Calculated properties

[r2SCAN+rVV10] monoclinic sodium scandium hafnium selenide (Na₂Sc₂HfSe₆) (space group C2/m): hole mass along the a-axis = 0.36 m_e, hole effective mass along the b axis = 0.36 m_e, mh* (⊥ ab plane) = 6.9 m_e
[DFT (r2SCAN)] orthorhombic vanadium carbide (V₂C) (space group Pbcn): interband part of Im ε(ω) at a photon energy of 0.5 eV = 65, interband part of Im ε(ω) at a photon energy of 0.75 eV = 57, interband part of Im ε(ω) at a photon energy of 1 eV = 45, interband part of Im ε(ω) at a photon energy of 1.25 eV = 35, interband part of Im ε(ω) at a photon energy of 1.5 eV = 32, interband part of Im ε(ω) at a photon energy of 2 eV = 28
[DFT (r2SCAN)] Ca3Ag7Ga4 (space group C2/m): L* = 86, redness (a*) = 1, b* = 4, C* value in CIELAB color space = 4
[DFT (r2SCAN)] cubic calcium gold antimonide (CaAu₄Sb) (space group F4̄3m): volume = 21 Å3/atom
[DFT (r2SCAN)] tetragonal intermetallic CaMg₂Pd₃ (space group P4/mmm): number of 4d electrons per palladium atom in filled states = 9.7, occupied Pd 4d band centre relative to EF = -3.04 eV
[r2SCAN+rVV10] monoclinic potassium scandium chloride (K₃ScCl₆) (space group P2₁/c): energy offset between the first and second valence bands = 0.00 eV
[DFT (r2SCAN)] Mg5Ag4Zn (space group P4/mmm): number of 4d electrons per silver atom in filled states = 9.9, occupied Ag 4d band centre relative to EF = -5.41 eV, number of 3d electrons per zinc atom in filled states = 10, occupied Zn 3d band centre relative to EF = -7.71 eV
[DFT (r2SCAN)] cubic intermetallic TiCo₄Pt (space group F4̄3m): average Bader charge of Ti = 1.49 e, average Bader charge of Co = -0.10 e, average Bader charge of Pt = -1.08 e
[DFT (r2SCAN)] In2GaSn (space group P4/mmm): 11 component of the elastic stiffness tensor in Voigt notation = 56.8 GPa, 12 component of the elastic stiffness tensor in Voigt notation = 44.0 GPa, 13 component of the elastic stiffness tensor in Voigt notation = 43.3 GPa, 33 component of the elastic stiffness tensor in Voigt notation = 46.1 GPa, 44 component of the elastic stiffness tensor in Voigt notation = 0.9 GPa, 66 component of the elastic stiffness tensor in Voigt notation = 21.6 GPa
[DFT (r2SCAN)] monoclinic Na₂Lu₃(TeO₃)₄I₃ (space group P2/c): number of 5p electrons per tellurium atom in filled states = 2.0, band center ε_5p − E_VBM of occupied Te states = -5.17 eV, number of 5p electrons per iodine atom in filled states = 5.5, band center ε_5p − E_VBM of occupied I states = -1.49 eV, number of 2p electrons per oxygen atom in filled states = 5.0, band center ε_2p − E_VBM of occupied O states = -3.68 eV
[r2SCAN+rVV10] monoclinic C₈H₂₂I₄N₂Pb (space group P2₁/c): mh* (DOS) = 1.2 m_e, effective density of states for holes at T = 300 K = 3.2e+19 cm^-3, energy offset between the first and second valence bands = 0.40 eV
[r2SCAN+rVV10] trigonal lead protactinium selenide (PbPa₂Se₆) (space group P3̄1m): m*_DOS (electrons) = 25 m_e, effective density of states for electrons at T = 300 K = 3.2e+21 cm^-3, energy offset of the second conduction band from the first = 0.00 eV, effective mass of a hole (m*h) = 0.35 m_e, mh* (DOS) = 0.34 m_e, effective density of states for holes at T = 300 K = 4.9e+18 cm^-3
[DFT (r2SCAN)] orthorhombic calcium iridium germanide (CaIrGe₂) (space group Immm): number of 5d electrons per iridium atom in filled states = 8.2, occupied Ir 5d band centre relative to EF = -2.80 eV, number of 4s electrons per germanium atom in filled states = 1.5, occupied Ge 4s band centre relative to EF = -8.61 eV, number of 4p electrons per germanium atom in filled states = 3.0, occupied Ge 4p band centre relative to EF = -3.10 eV
[hybrid DFT (HSE06)] trigonal Ag₂GeTeO₆ (space group P3̄1c): calculated Eg (direct) = 1.75 eV, calculated band gap including spin-orbit coupling = 1.72 eV, calculated direct band gap with SOC = 1.72 eV
[r2SCAN+rVV10 shifted to the HSE06 gap] rhombohedral cesium potassium copper phosphide (CsK₂Cu₃P₂) (space group R3̄m): n∞ = 2.59, electronic contribution to the dielectric constant = 6.72, n at 589 nm = 3.15, birefringence in the long-wavelength limit = 0.170, birefringence at 589 nm = 0.528, direct absorption onset at α = 1 μm⁻¹ = 2.01 eV
[DFT (r2SCAN)] Ca2Pt2Sn3 (space group C2/m): optical dielectric constant (real part, 633 nm) = -5.7, imaginary part of the dielectric function at 633 nm = 16